{"formula": "hexagonal TaRhGa", "sg": "P-62m", "xc": "the bands' velocities (r²SCAN, with PBEsol's spin-orbit correction)", "ω_p (r2SCAN + SOC correction, if any) [eV]": 3.07}
{"formula": "rhombohedral Sc4GeTe3", "sg": "R-3m", "case": "spin-orbit: if heavy", "xc": "the bands' velocities (r²SCAN, with PBEsol's spin-orbit correction)", "ω_p (r2SCAN + SOC correction, if any) [eV]": 3.12}
{"formula": "tetragonal Zr2SbO2", "sg": "I4/mmm", "xc": "the bands' velocities (r²SCAN, with PBEsol's spin-orbit correction)", "ω_p (r2SCAN + SOC correction, if any) [eV]": 2.89}
{"formula": "rhombohedral PtIrTe3", "sg": "R-3m", "xc": "the bands' velocities (r²SCAN, with PBEsol's spin-orbit correction)", "ω_p (r2SCAN + SOC correction, if any) [eV]": 3.88}
{"formula": "Hf2CdN", "sg": "P63/mmc", "xc": "the bands' velocities (r²SCAN, with PBEsol's spin-orbit correction)", "ω_p (r2SCAN + SOC correction, if any) [eV]": 3.99}
{"formula": "rhombohedral TaW2C2", "sg": "R-3m", "xc": "the bands' velocities (r²SCAN, with PBEsol's spin-orbit correction)", "ω_p (r2SCAN + SOC correction, if any) [eV]": 5.70}
{"formula": "cubic CsPtHg3", "sg": "Pm-3m", "xc": "the bands' velocities (r²SCAN, with PBEsol's spin-orbit correction)", "ω_p (r2SCAN + SOC correction, if any) [eV]": 4.79}
{"formula": "tetragonal Ta3Ga2", "sg": "P4/mbm", "xc": "the bands' velocities (r²SCAN, with PBEsol's spin-orbit correction)", "ω_p (r2SCAN + SOC correction, if any) [eV]": 3.66}
{"formula": "Rh5Sn", "sg": "Cmmm", "xc": "the bands' velocities (r²SCAN, with PBEsol's spin-orbit correction)", "ω_p (r2SCAN + SOC correction, if any) [eV]": 4.19}
{"formula": "hexagonal WRu7", "sg": "P-6m2", "xc": "the bands' velocities (r²SCAN, with PBEsol's spin-orbit correction)", "ω_p (r2SCAN + SOC correction, if any) [eV]": 5.76}
{"formula": "rhombohedral Al2Hf5N3", "sg": "R-3m", "xc": "the bands' velocities (r²SCAN, with PBEsol's spin-orbit correction)", "ω_p (r2SCAN + SOC correction, if any) [eV]": 3.20}
{"formula": "monoclinic Sc6Bi5Te", "sg": "C2/m", "xc": "the bands' velocities (r²SCAN, with PBEsol's spin-orbit correction)", "ω_p (r2SCAN + SOC correction, if any) [eV]": 2.89}
{"formula": "Hf4C3O", "sg": "Cmmm", "xc": "the bands' velocities (r²SCAN, with PBEsol's spin-orbit correction)", "ω_p (r2SCAN + SOC correction, if any) [eV]": 5.19}
{"formula": "monoclinic Sc5GeTe5", "sg": "C2/m", "xc": "the bands' velocities (r²SCAN, with PBEsol's spin-orbit correction)", "ω_p (r2SCAN + SOC correction, if any) [eV]": 2.51}
{"formula": "tungsten aluminium boride MAB phase", "xc": "the bands' velocities (r²SCAN, with PBEsol's spin-orbit correction)", "ω_p (r2SCAN + SOC correction, if any) [eV]": 3.17}
{"formula": "hexagonal Hf5Ge3", "sg": "P6_3/mcm", "xc": "the bands' velocities (r²SCAN, with PBEsol's spin-orbit correction)", "ω_p (r2SCAN + SOC correction, if any) [eV]": 2.94}
{"formula": "tetragonal Mg3TaIr4", "sg": "P4/mmm", "xc": "the bands' velocities (r²SCAN, with PBEsol's spin-orbit correction)", "ω_p (r2SCAN + SOC correction, if any) [eV]": 4.69}
{"formula": "tetragonal YHf2N3", "sg": "I4/mmm", "xc": "the bands' velocities (r²SCAN, with PBEsol's spin-orbit correction)", "ω_p (r2SCAN + SOC correction, if any) [eV]": 6.67}
{"formula": "TaV2C2", "sg": "R-3m", "xc": "the bands' velocities (r²SCAN, with PBEsol's spin-orbit correction)", "ω_p (r2SCAN + SOC correction, if any) [eV]": 4.78}
{"formula": "Na4HgIn3", "sg": "P-4m2", "xc": "the bands' velocities (r²SCAN, with PBEsol's spin-orbit correction)", "ω_p (r2SCAN + SOC correction, if any) [eV]": 3.76}
{"formula": "MnP-type platinum monogermanide", "sg": "Pnma", "case": "spin-orbit: if heavy", "xc": "the bands' velocities (r²SCAN, with PBEsol's spin-orbit correction)", "ω_p (r2SCAN + SOC correction, if any) [eV]": 4.25}